Simulation summary

Crystal	Space group	Functional	E$_{mix}$ (ref. Cs$_2$TaCl$_6$ and K$_2$TaCl$_6$, both Fm$\bar{3}$m) [meV per atom]
Cl6 Cs1 K1 Ta1	I$\bar{4}$m2, tetragonal	PET-OMat-S (machine-learned potential)	5.580